r²SCAN gives BaSrPdSi3 (Fmmm, #69) a wavelength at the reflectance minimum of 480 nm and a reflectance R(λ_dip) of 32 %.

r2SCAN+U gives SrV7O12 (C2/m, #12) an EFG Vzz (Sr) of -1.00 ×10²¹ V/m², a Sr-site field-gradient asymmetry parameter of 0.52, a magnitude of e²qQ/h at the Sr site of 7.40 MHz and a maximum strontium nuclear quadrupole resonance (NQR) frequency of 1.21 MHz.

r2SCAN shifted to the HSE06 gap gives Li2PbSnSeS3 (Cm) a direct absorption onset at α = 1 μm⁻¹ of 2.94 eV, a calculated excess of the optical onset over the energy gap of 0.21 eV, a direct absorption onset at α = 10 μm⁻¹ of 3.09 eV, a direct absorption coefficient at 589 nm of 0.00 per μm and an ideal PCE at 0.5 μm absorber thickness (direct transitions only) of 4.9 %.

r²SCAN predicts that LaNiPt2 (R-3m) has a DOS(EF) (with SOC) of 0.61 per eV per atom and a cohesive energy with SOC of 5.52 eV per atom.